Computed values

Mo2As3(100) surface [P2_1/m], 12.0 Å thick film by HSE06 => average DOS within approximately ±0.2 eV of the Fermi level 0.181 states/eV per atom
In4Ga2PAs5 [P1], As_i (q = 0), 36 atoms per supercell by HSE06 => computed largest gap near E_F 0.827 eV, computed ε(lowest unoccupied) − ε(highest occupied) 0.000 eV